First-principles data

We ran HSE06 on Mg_Ga-H complex near the a-HfO$_2$/a-InGa$_3$Zn$_2$O$_8$ interface (in the amorphous InGa$_3$Zn$_2$O$_8$, 2.9 Å away from interface 1) (remark: one site in one model; its depth differs with its charge; not checked against measurements) and found that its hydrogen binding energy with respect to interstitial H 4.9 Å into amorphous InGa$_3$Zn$_2$O$_8$ (positive = bound), Fermi level at the valence-band maximum of amorphous InGa$_3$Zn$_2$O$_8$ is -0.01 eV.